Calculated properties

| compound | symmetry | method | result |
|---|---|---|---|
| As1 B1 Si2 | I-42d, no. 122 | DFT (r2SCAN) | per-atom electron population of the occupied Si(3p) states 2.4; mean energy of the filled silicon 3p states measured from the valence band edge -4.68 eV; per-atom electron population of the occupied B(2p) states 3.0; mean energy of the filled boron 2p states measured from the valence band edge -3.71 eV; per-atom electron population of the occupied As(4s) states 1.5; mean energy of the filled arsenic 4s states measured from the valence band edge -11.90 eV |
| Fe8 Hf3 In1 | R3m, no. 160 | DFT (r2SCAN) | closest Fe–Fe contact distance 2.47 Å; Hf–Fe nearest-neighbor distance 2.88 Å; Fe–In nearest-neighbor distance 2.91 Å |
| Bi1 Cl6 Cs1 In2 | R3, no. 146 | hybrid DFT (HSE06) | calculated direct band gap 3.52 eV; calculated band gap including spin-orbit coupling 2.73 eV; calculated direct gap E_g,dir with spin-orbit coupling included 2.76 eV |
| Ni5 Pt1 Zn2 | Cmmm, no. 65 | DFT (r2SCAN) | density of electronic states at ε_F 0.63 per eV per atom |
| CuAg6Au5 | Immm | DFT (r2SCAN) | Drude plasma energy ħΩ_p 7.98 eV; Fermi-surface rms average of v_F 12.6 ×10⁵ m/s; product of resistivity and mean free path 10.1 ×10⁻¹⁶ Ω m²; min. plasma freq. 7.73 eV; maximum Drude plasma frequency 8.32 eV; best-axis ρλ 9.26 ×10⁻¹⁶ Ω m² |
| Ti1 V1 W1 | Imma, no. 74 | DFT (r2SCAN) | reflectance at 450 nm 55 %; reflectance at 550 nm 61 %; reflectance at 633 nm 62 %; reflectance at 650 nm 63 % |
| LaRhAgGa2 | P4/nmm | DFT (r2SCAN) | N_5d(E_F) of La in states/(eV·La atom) 0.80; N_4f(E_F) of La in states/(eV·La atom) 0.090; N_4d(E_F) of Rh in states/(eV·Rh atom) 0.29; N_4d(E_F) of Ag in states/(eV·Ag atom) 0.077; N_4s(E_F) of Ga in states/(eV·Ga atom) 0.048; N_4p(E_F) of Ga in states/(eV·Ga atom) 0.51 |
| Cd2 Mg1 Np1 O6 | P2_1/c, no. 14 | r2SCAN shifted to the HSE06 gap | direct absorption edge (α = 1 μm⁻¹) 4.28 eV; calculated onset–gap separation (E_onset − E_gap) 0.65 eV; direct absorption edge (α = 10 μm⁻¹) 4.51 eV; α at 589 nm (direct transitions only) 0.00 per μm; η_max of an ideal 0.5 μm thick solar cell (direct transitions only) 0.1 % |
| TiTaGaN | P-6m2 | DFT (r2SCAN) | mean Bader basin volume V_Bader of Ti 9.7 Å3; mean Bader basin volume V_Bader of Ta 14.1 Å3; mean Bader basin volume V_Bader of Ga 18.8 Å3; mean Bader basin volume V_Bader of N 10.5 Å3 |
| Na1 Pm1 S2 | R-3m, no. 166 | DFT (r2SCAN) | mean Bader basin volume V_Bader of Na 9.5 Å3; mean Bader basin volume V_Bader of Pm 18.3 Å3; mean Bader basin volume V_Bader of S 34.2 Å3 |
| Ca1 In1 Pt1 | P-62m, no. 189 | DFT (r2SCAN) | interband imaginary permittivity ε″ at 0.5 eV 77; interband imaginary permittivity ε″ at 0.75 eV 56; interband imaginary permittivity ε″ at 1 eV 33; interband imaginary permittivity ε″ at 1.25 eV 21; interband imaginary permittivity ε″ at 1.5 eV 20; interband imaginary permittivity ε″ at 2 eV 13 |
| Al1 O3 V1 | P1, no. 1 | r2SCAN+U shifted to the HSE06 gap | n(589 nm) at 31° from the b axis 1.91; index of refraction at 589 nm along a principal axis tilted 8° from a 2.04; index of refraction at 589 nm for light polarized 27° from the c-axis 2.11 |